Computed values

NaCl-type MgO with 1 Be substituted for Mg per 16 formula units, (111) film at +2% biaxial strain, space group Cm, pseudocubic axes a ≤ b ≤ c
functional: r2SCAN+rVV10
remark: not checked against measurements; includes local shifts around the defects
mean polar displacement of Mg along a: 0.018 Å
mean polar displacement of Mg along b: 0.020 Å
mean polar displacement of Mg along c: 0.020 Å
ionic polarization from formal charges: 12.7 μC/cm²

NaCl-type MgO with 4 Be substituted for Mg per 16 formula units, 1 SQS cell, (111) film, biax. strain 0%, sp. gr. P1, apc ≤ bpc ≤ cpc
functional: DFT (PBEsol)
remark: not checked against measurements; for one orientation of the dopants; includes local shifts around the defects
mean polar displacement of Mg along a: 0.046 Å
mean polar displacement of Mg along b: 0.051 Å
mean polar displacement of Mg along c: 0.074 Å
ionic polarization from formal charges: 50.6 μC/cm²

superlattice of alternating (111) layers of rock-salt MgO and BeO, 4 and 2 cation planes in turn, stress-free, space group Cm, pseudocubic axes a ≤ b ≤ c
functional: DFT (PBEsol)
remark: not checked against measurements; the rock-salt cell is partly reconstructed; functionals give different space groups
mean polar displacement of Mg along a: 0.038 Å
mean polar displacement of Mg along b: 0.129 Å
mean polar displacement of Mg along c: 0.003 Å
ionic polarization from formal charges: 43.5 μC/cm²

superlattice of alternating (001) layers of rock-salt MgO and BeO, period of 1 + 1 cation layers, stress-free P21 structure, a ≤ b in pseudocubic notation
functional: DFT (PBEsol)
remark: not checked against measurements; the rock-salt cell is probably only metastable
mean polar displacement of Mg along a: 0.160 Å
mean polar displacement of Mg along b: 0.000 Å
mean polar displacement of Mg along c: 0.000 Å
ionic polarization from formal charges: 56.8 μC/cm²

NaCl-type MgO with 2 Be substituted for Mg per 16 formula units, 1 SQS cell, (001) film, biax. strain -1%, sp. gr. P1, apc ≤ bpc
functional: DFT (PBEsol)
remark: not checked against measurements; includes local shifts around the defects
mean polar displacement of Mg along a: 0.024 Å
mean polar displacement of Mg along b: 0.009 Å
mean polar displacement of Mg along c: 0.030 Å
ionic polarization from formal charges: 18.9 μC/cm²